First-principles data

## LiScIn2Cl6 (lithium scandium indium chloride) [Fm-3m, cubic]
r2SCAN+rVV10 results
lithium electric field gradient (Vzz): 0.00 ×10²¹ V/m²
scandium electric field gradient (Vzz): 0.00 ×10²¹ V/m²
indium electric field gradient (Vzz): 0.00 ×10²¹ V/m²
chlorine electric field gradient (Vzz): 4.38 ×10²¹ V/m²
EFG asymmetry (Cl): 0.00
absolute value of eQV_zz/h at the chlorine nucleus: 8.65 MHz

## Sr2RhIrGe2 (strontium rhodium iridium germanide) [Ibam, orthorhombic]
r2SCAN+rVV10 results
reflectance dip wavelength: 460 nm
reflectivity at the bottom of the spectral dip: 28 %

## NaZr2(AsO4)3 [R-3c]
r2SCAN results
bulk modulus divided by modulus of rigidity: 2.01
P-wave velocity VP: 6.12 km/s
vt: 3.35 km/s
average sound speed v_avg: 3.74 km/s
Debye characteristic temperature: 444 K
κL,min: 1.1 W m⁻¹ K⁻¹

## La-Co-Rh compound La8Co3Rh2 [C2/m, monoclinic]
r2SCAN results
V/N: 29 Å3/atom